We ran r²SCAN+SOC on monoclinic niobium titanium carbide (Nb2Ti3C5) in #12 and found that its electronic DOS in a window of about ±0.2 eV centered on the Fermi energy is 0.271 states/eV per atom.

We ran r2SCAN on a (10-10) film of Ca2Cu3 (about 11 Å thick) (remark: doubtful) and found that its electronic DOS in a window of about ±0.2 eV centered on the Fermi energy is 0.593 states/eV per atom.

When a (110)-oriented quaternary Heusler CoFeCrGe surface (8.0 Å slab) is calculated with BEEF-vdW (remark: doubtful), the electronic DOS in a window of about ±0.2 eV centered on the Fermi energy is 0.968 states/eV per atom, the spin polarization near E_F is 60.92 % and the max. atomic spin moment m_s is 2.560 μB.

We ran MS-PBEl on the (001) surface of UTcC2 in Pnma (5.5 Å film) and found that its electronic DOS in a window of about ±0.2 eV centered on the Fermi energy is 1.324 states/eV per atom.

When a (001)-oriented monoclinic Au-Ag-In compound Au2Ag8In surface in #12 (12.5 Å slab) is calculated with AM05, the electronic DOS in a window of about ±0.2 eV centered on the Fermi energy is 0.265 states/eV per atom.

We ran HSEsol+SOC on a (001)-oriented monoclinic Zr-Ni-Cu compound Zr2NiCu surface in #11 (11.9 Å slab) and found that its electronic DOS in a window of about ±0.2 eV centered on the Fermi energy is 0.592 states/eV per atom.

When the (001) surface of orthorhombic magnesium palladium arsenide (MgPd2As) in #62 (11.2 Å slab) is calculated with r2SCAN, the electronic DOS in a window of about ±0.2 eV centered on the Fermi energy is 0.446 states/eV per atom.

When the (001) surface of MoAl4 in I4/m (10.5 Å film) is calculated with HSE06, the electronic DOS in a window of about ±0.2 eV centered on the Fermi energy is 0.275 states/eV per atom.

We ran PBEsol on a (110) thin film of Y-Zn-In compound Y2ZnIn (roughly 10 Å in thickness, outermost In sites occupied by Sn) and found that its electronic DOS in a window of about ±0.2 eV centered on the Fermi energy is 0.638 states/eV per atom.

We ran OFR2 on hexagonal Hf2GeN in #194 and found that its electronic DOS in a window of about ±0.2 eV centered on the Fermi energy is 0.352 states/eV per atom.

We ran r²SCAN+SOC on tetragonal Mg-Ag-Cu compound MgAgCu in #129 and found that its electronic DOS in a window of about ±0.2 eV centered on the Fermi energy is 0.297 states/eV per atom.

We ran r2SCAN on a (100)-oriented monoclinic Pd-Au-Ag-In compound Pd2AuAg2In2 surface in #12 (13.7 Å slab) and found that its electronic DOS in a window of about ±0.2 eV centered on the Fermi energy is 0.329 states/eV per atom.